Simulation summary

bare Ru(0001), reaction RuCp2 → C10H9Ru* + H* (by C-H scission; RuCp2 = bis(cyclopentadienyl)ruthenium) at a full inhibitor layer of bis(dimethylamino)dimethylsilane (bound by SiMe2(NMe2)2 → SiC6H17N2* + ½ H2; 1.9 per nm²), 1.57 nm² cell
functional: optB88-vdW//r2SCAN+rVV10
remark: not checked against measurements; an unconfirmed saddle; the inhibitors move aside, over an unknown barrier
ETS relative to the separated reactants: 0.74 eV
activation barrier relative to the adsorbed state: 1.62 eV
TS energy on the inhibited surface relative to that on the uninhibited surface, each at its best site: 2.30 eV